Simulation summary

HSE06 hybrid DFT gives Cs2KYBr6 [Fm-3m] (+1.2% biaxial strain in the (001) plane) (remark: doubtful) a reciprocal of the direction-averaged inverse hole effective mass of 1.921 m₀.
HSE06 hybrid DFT gives MgSn5Se6 [C2/m, monoclinic] a calculated bandgap of 0.5 eV.
r2SCAN meta-GGA gives YCu2Si2 [I4/mmm, tetragonal] (at 16 GPa) an electronic density of states near the Fermi level (within about 0.2 eV) of 0.204 states/eV per atom.
HSE06+BSE predicts that C2HgN2O2 [C2/m, monoclinic] has an E_b (lowest direct exciton) of 1.524 eV.